Simulation summary

PBEsol predicts that SrAs (100) [No. 71] (9.1 Å film) has a surface formation energy of 0.67 J m-2.

PBEsol predicts that the (110) surface of MgCu2SiS2Se2 [Fmm2] (5.5 Å film) has a surface formation energy of 0.55 J m-2.

SOGGA predicts that the (100) surface of SrTcO3 [C2/m] (18.2 Å film) (remark: doubtful: it includes the strain energy of another functional's geometry) has a surface formation energy of 0.46 J m-2.

PBEsol gives Cr₃Rh₄ (001) [No. 12] (11.6 Å film) a surface formation energy of 2.64 J m-2.

r2SCAN+rVV10 gives the (001) surface of CdZrF6 [Fm-3m] (4.2 Å film) a surface formation energy of 0.42 J m-2.

r2SCAN gives IrCo₄ (110) [No. 87] (7.9 Å film) a surface formation energy of 2.52 J m-2.

HSE06 gives ordered Si₁.₅Ge₀.₅C (110) [No. 31] (8.9 Å film) (remark: doubtful: it includes the strain energy of another functional's geometry) a surface formation energy of 1.80 J m-2.

r2SCAN gives the (11-20) surface of CoAg2Cu [R3m] (4.1 Å film) a surface formation energy of 1.28 J m-2.

r2SCAN predicts that Mg₆RhAg (100) [No. 139] (9.1 Å film) has a surface formation energy of 0.99 J m-2.

SG4 gives Bi₂Te₂Se (001) [No. 11] (11.9 Å film) (remark: doubtful: it includes the strain energy of another functional's geometry) a surface formation energy of 0.37 J m-2.

HSE06 predicts that Zr₂V₃Pt (10-10) [No. 194] (13.2 Å film) (remark: doubtful: it includes the strain energy of another functional's geometry) has a surface formation energy of 2.43 J m-2.

r2SCAN predicts that YAlN₂ (010) [No. 33] (7.0 Å film) has a surface formation energy of 1.55 J m-2.

optB88-vdW predicts that the (100) surface of Mg7Sn [I4/mmm] (4.5 Å film) (remark: doubtful: it includes the strain energy of another functional's geometry) has a surface formation energy of 0.81 J m-2.

r2SCAN gives CuIrS₂ (100) [No. 12] (5.8 Å film) (remark: doubtful: the cells may differ in a second way, such as a distortion that only some of them made, so their differences needn't come from the stated change) a surface formation energy of 0.91 J m-2.

LDA predicts that Hg₃SSe₂ (010) [No. 9] (12.8 Å film) (remark: doubtful: it includes the strain energy of another functional's geometry) has a surface formation energy of 0.34 J m-2.

HSEsol+SOC predicts that the (11-20) surface of Mg2Zn3Se4Te [R3m] (8.2 Å film) (remark: doubtful: it includes the strain energy of another functional's geometry) has a surface formation energy of 0.36 J m-2.